r2SCAN+rVV10 gives La₂IrAg (space group R3m, no. 160) an energy of formation of -0.49 eV per atom.

GGA-PBEsol gives GaAlSb2 (space group P3m1) a bulk modulus of 53 GPa.

SCAN+rVV10 predicts that Y₂CN₂O₂ (space group P-3m1, no. 164) (+6.75% shear deformation between [11-20] and [1-100]) has an energy relative to the unstrained cell of 10.04 meV/atom and a shear stress of 3.281 GPa.

r2SCAN+SOC predicts that rutile niobium dioxide (pressure: 2.5 GPa) has a density of states within about 0.2 eV of the Fermi level of 0.463 states/eV per atom.

LDA predicts that Pb₄CdSTe₄ (space group R-3m, no. 166) has a calculated band gap of 0.43 eV.

r²SCAN predicts that D1a WNi₄ (uniaxial strain ε = -2% along [100]) (remark: without LO-TO splitting) has a top optical phonon of 274 cm⁻¹.

MACE-MPA-0 (machine-learned potential) gives Tl₄As₃Bi (space group P-43m, no. 215) (remark: without LO-TO splitting) a top optical phonon of 137 cm⁻¹.

GGA-PBEsol predicts that PtPd (space group I41/amd) has a resistivity from phonons at 300 K (in the basal plane) of 11.36 μΩ cm, a resistivity from phonons at 300 K (along c) of 16.24 μΩ cm, an electron-phonon coupling constant λ of 0.434 and an electrons' mean free path at 300 K of 5.098 nm.

PET-OMat-S (machine-learned potential) gives Ca₂MoInN (space group P4/mmm, no. 123) an elastic constant C44 of 59.56 GPa, a Poisson's ratio (Hill average) of 0.267, a longitudinal speed of sound in a polycrystal of 5.076 km/s, a transverse speed of sound in a polycrystal of 2.864 km/s and an elastic Debye temperature of 347.6 K.

r²SCAN gives Ag₂CaSnCl₆ (space group R3, no. 146) (same cell size and shape as Ag₂PbSnCl₆) (remark: without LO-TO splitting) a top optical phonon of 222 cm⁻¹.

r²SCAN predicts that ZrPb₃O₈ (space group C222, no. 21) has a highest zone-centre vibration of the computed cell of 695.7 cm⁻¹.

HSE predicts that SrMnIrAs2 (space group F222) (remark: doubtful: it relaxed to a cell whose proportions differ from the given one's by over 8%) has a density of states within about 0.4 eV of the Fermi level of 0.307 states/eV per atom and a largest spin moment on one atom of 4.057 μB.

rSCAN gives Ru₂CoAl₃ (space group P-3m1, no. 164) a density of states within about 0.2 eV of the Fermi level of 0.624 states/eV per atom.

PET-OMat-S (machine-learned potential) predicts that CoZn₂ (space group P-3m1, no. 164) has a shear modulus (Hill average) of 30.33 GPa, a Young's modulus (Hill average) of 83.05 GPa, an elastic constant C11 of 161.7 GPa, an elastic constant C12 of 83.83 GPa, an elastic constant C13 of 68.21 GPa and an elastic constant C33 of 188.3 GPa.

GW (G0W0 from HSE06) predicts that BeCN2 (space group I-4m2) (at 2.5 GPa) has a calculated band gap of 6.61 eV.

MS0 predicts that CdTiTeO6 (space group P312) has a mean electron mass of 0.44 electron masses.

r²SCAN predicts that MgCuO2 (space group P4/mmm) has a density of 4.990 g/cm³, a mean distance to the nearest neighbour of 1.990 Å, a lattice constant a of 3.739 Å, a lattice constant c of 2.853 Å and a mean distance from the Mg site to its 8 nearest neighbours of 2.352 Å.

r²SCAN predicts that YRu₂Ga₂C (space group P4/mmm, no. 123) (same cell size and shape as YFe₂Ga₂C) has a density of states within about 0.2 eV of the Fermi level of 0.457 states/eV per atom.

HLE17 gives HfTi₂SiO₈ (space group Cmm2, no. 35) (pressure: 3 GPa) a calculated band gap of 1.96 eV.

HSE predicts that K₂CoF₂Br₂ (space group C2/m, no. 12) has a volume of 23.3 Å³ per atom.

MACE-MPA-0 (machine-learned potential) gives CoCuAl4 (space group R-3m) a shear modulus (Hill average) of 41.99 GPa, a Young's modulus (Hill average) of 110.2 GPa, an elastic constant C11 of 159.1 GPa, an elastic constant C12 of 68.03 GPa, an elastic constant C13 of 63.28 GPa and an elastic constant C33 of 171.7 GPa.

r²SCAN gives Ag₃Co₃SeS₅ (space group Cm, no. 8) a density of 5.808 g/cm³, a mean distance to the nearest neighbour of 2.287 Å, a lattice constant a of 5.852 Å, a lattice constant b of 10.13 Å, a lattice constant c of 7.397 Å and a β of the conventional cell of 105.3 °.

GGA-PBEsol predicts that NbTiMo₂ (space group Imm2, no. 44) has a bulk modulus of 206 GPa.

HSE gives AlZr₆Sn (space group P-6m2, no. 187) a density of states within about 0.2 eV of the Fermi level of 0.450 states/eV per atom.